{"formula": "VSnS2Se2", "sg": "P3m1", "case": "+0.8% biaxial strain in the (0001) plane", "xc": "PBE+D3(BJ)", "atomic volume [Å³ per atom]": 21.2}
{"formula": "cubic CuRu", "sg": "Pm3̄m, no. 221", "case": "in the NiCu lattice", "xc": "PET-OMat-S (machine-learned potential)", "remark": "without LO-TO splitting", "highest-frequency Γ mode without LO–TO splitting [1/cm]": 329}
{"formula": "tetragonal Ge₅SiN₈", "sg": "I4̄, no. 82", "case": "[100]–[001] shear strain: +6.75%", "xc": "r²SCAN", "lowest optical phonon frequency at Γ (imaginary shown as negative) [1/cm]": 159.0, "average electronic part of the relative permittivity": 5.187, "orientationally averaged refractive index in the long-wavelength limit": 2.278}
{"formula": "tetragonal Nb₂BiCsO₇", "sg": "P4/mmm, no. 123", "xc": "r²SCAN", "atomic volume [Å³ per atom]": 15.6}